Computed values

DFT-HSE06 gives K3Tl3MnO8 [R-3m] a theoretical direct band gap of 2.39 eV and a theoretical Eg^SOC of 2.26 eV. DFT-r2SCAN predicts that La8Cu2Al [C2/m] has an average La Bader charge of 0.64 e, an average Cu Bader charge of -1.68 e and an average Al Bader charge of -1.76 e. r2SCAN+rVV10 gives C20H12Cl2N2 [P-1] an E_hull of 290 meV per atom, an atomisation energy per atom of 5.38 eV per atom and a density ρ of 1.52 g/cm^3. DFT-HSE06 predicts that K2CoCl4 [P2_1/c] has a theoretical bandgap energy of 4.75 eV. r2SCAN + spin-orbit coupling gives MnRuPdGa [F-43m] a magnetocrystalline anisotropy K of 1.10 MJ/m³ and an anisotropy energy E_ani of 0.38 meV per magnetic atom. DFT-HSE06 predicts that CuH2P2O7 [C2/c] has a theoretical direct band gap of 4.56 eV. DFT-r2SCAN predicts that CuScSe2 [P3m1] has a C11 of 130 GPa, a C12 of 53.8 GPa, a C13 of 48.6 GPa, a C33 of 125 GPa, a C44 of 25.5 GPa and a C14 of 6.2 GPa. DFT-r2SCAN predicts that Cr4GaC2As [P-6m2] has an imaginary part of the dielectric constant due to interband transitions at 3 eV of 16 and an imaginary part of the dielectric constant due to interband transitions at 5 eV of 12. DFT-r2SCAN predicts that CoPd5As [P4/mmm] has a Co-3d N(EF) per eV per Co atom of 0.31, a Pd-4d N(EF) per eV per Pd atom of 0.18, an As-4s N(EF) per eV per As atom of 0.057 and an As-4p N(EF) per eV per As atom of 0.32. r2SCAN+rVV10 gives (NH4)2Zn(H2P2O7)2·2H2O [P-1] a C45 of 1.6 GPa, a C46 of 3.7 GPa and a C56 of 2.7 GPa. r2SCAN+rVV10 predicts that Cs2BaCd2S4 [C2/m] has a Cs 5p orbital occupancy per atom of 6.0, a Cs 5p-band center vs. VBM (occupied states) of -7.90 eV, a Ba 5p orbital occupancy per atom of 6.0, a Ba 5p-band center vs. VBM (occupied states) of -11.72 eV, a Cd 4d orbital occupancy per atom of 10 and a Cd 4d-band center vs. VBM (occupied states) of -7.77 eV. r2SCAN shifted to the HSE06 gap gives Y3ScC2Se2 [P3m1] an ordinary refractive index at 589 nm of 3.43 and a real part of the refractive index for E ∥ c at 589 nm of 3.78. DFT-r2SCAN gives Ba2YPt4Sn3 [P-4m2] a total DOS at the Fermi energy calculated with SOC of 0.49 per eV per atom. DFT-r2SCAN predicts that C-type Pr2O3 has a B0 of 128 GPa. DFT-r2SCAN predicts that HoHTe [P-6m2] has a Ho 5d orbital occupancy per atom of 2.1, a H 1s orbital occupancy per atom of 1.2, a H 1s-band center vs. VBM (occupied states) of -3.61 eV, a Te 5s orbital occupancy per atom of 1.6, a Te 5s-band center vs. VBM (occupied states) of -11.02 eV and a Te 5p orbital occupancy per atom of 4.4. r2SCAN+rVV10 gives C15H23NO [C2] an E(VB) − E(VB−1) of 0.02 eV. DFT-r2SCAN predicts that MgCoIrGa [F-43m] has a reflectance at a wavelength of 450 nm of 53 %, a reflectance at a wavelength of 550 nm of 61 %, a reflectance at a wavelength of 633 nm of 65 % and a reflectance at a wavelength of 650 nm of 65 %. DFT-r2SCAN gives Pd3Pt2Cu [P4/mmm] a volume of 14.5 Å3/atom. DFT-r2SCAN predicts that LaScPt2Zn2 [P-3m1] has an imaginary part of the dielectric constant due to interband transitions at 0.5 eV of 67, an imaginary part of the dielectric constant due to interband transitions at 0.75 eV of 53, an imaginary part of the dielectric constant due to interband transitions at 1 eV of 33, an imaginary part of the dielectric constant due to interband transitions at 1.25 eV of 22, an imaginary part of the dielectric constant due to interband transitions at 1.5 eV of 21 and an imaginary part of the dielectric constant due to interband transitions at 2 eV of 12. r2SCAN+rVV10 gives RbK4Cl5 [C2/m] a volume of 31.2 Å3/atom. r2SCAN+U shifted to the HSE06 gap predicts that SrNiO3 [P6_3mc] has a RI (long-wavelength limit) of 2.37, an optical permittivity ε_opt of 5.61, an index of refraction at 589 nm of 2.55, a birefringence in the long-wavelength limit of 0.265, a birefringence (λ = 589 nm) of 0.316 and a V-number of 9.6. DFT-r2SCAN gives Cu2NiSnS4 [C2] a modulus of rigidity (G) of 28.8 GPa, a Young's modulus of 76.7 GPa, a Poisson's ratio σ of 0.33, a density ρ of 4.71 g/cm^3, a bulk modulus of 75.6 GPa and a universal anisotropy factor AU of 1.1. DFT-HSE06 predicts that K2ZrBr4Cl2 [C2/m] has a theoretical direct band gap of 3.87 eV and a theoretical Eg^SOC of 3.83 eV. DFT-HSE06 predicts that Rb3KCe2Se6 [C2/m] has a theoretical bandgap energy of 1.67 eV. r2SCAN+rVV10 gives HgCdSe2 [Cm] a ΔEf of -0.47 eV per atom. DFT-r2SCAN gives the 193Ir Mössbauer parameters of Mg3Ir8B6 [Fmmm] a mean IS (vs. metallic Ir) of 0.01 mm/s. r2SCAN+U predicts that Bi2ZnCrO6 [Cm] has a Cr 3d orbital occupancy per atom of 4.0, a Cr 3d-band center vs. VBM (occupied states) of -3.23 eV, an O 2p orbital occupancy per atom of 5.0 and an O 2p-band center vs. VBM (occupied states) of -3.32 eV. r2SCAN+rVV10 predicts that NaInSnSe4 [I-4] has an average Na Bader charge of 0.86 e, an average In Bader charge of 1.15 e, an average Sn Bader charge of 1.27 e and an average Se Bader charge of -0.82 e. DFT-r2SCAN gives Sc6CuAg5 [Immm] a reflectance dip wavelength of 520 nm and a reflectance at the dip of 31 %. DFT-r2SCAN predicts that Ti2AuAl3 [P63/mmc] has a total magnetic moment per atom of 0.27 μB per atom. DFT-r2SCAN gives BaRhIn5 [P4/mmm] a bare plasma frequency ωpl of 4.53 eV, a root-mean-square Fermi velocity of 7.74 ×10⁵ m/s, a ρ0 × λ of 19.2 ×10⁻¹⁶ Ω m², a lowest plasma frequency ωp of 3.78 eV, a maximum plasma frequency of 4.87 eV and a product of bulk resistivity and mean free path (ρ0λ) along the optimal axis of 16.6 ×10⁻¹⁶ Ω m². DFT-r2SCAN predicts that Sc8Si3Te4S [R-3m] has a main component Vzz of the EFG tensor at Si of 0.27 ×10²¹ V/m², an EFG asymmetry parameter η at the Si site of 0.71, a main component Vzz of the EFG tensor at S of -0.29 ×10²¹ V/m², an EFG asymmetry parameter η at the S site of 0.00, a magnitude of the S quadrupole coupling constant of 0.479 MHz and a maximum sulfur nuclear quadrupole resonance (NQR) frequency of 0.239 MHz.